Computed values

When SbICl2 (P2_1/c, no. 14) is calculated with HSE06+D3, the calculated band gap is 3.56 eV.